Simulation summary

triclinic C12H14Cl4N4O2Pt (space group P-1), at a pressure of 3 GPa by LDA (remark: doubtful) → harmonic average of the effective mass of holes over crystal directions 3.958 m0
TaMoAuAl5 (space group Pmm2), -0.5% biaxial strain in the (100) plane by r²SCAN+SOC → average DOS within approximately ±0.2 eV of the Fermi level 0.290 states/eV per atom